lead tetrafluorostannate (P2$_{1}$) by mBJ → calculated E$_{g}$ 4.42 eV [experiment: PbSnF4 (fluorite, Fm-3m): band gap = 3.5 eV (quenched to room temperature)]
ZrTaSe2Te2 (Cm) by PBE → calculated E$_{g}$ 0.00 eV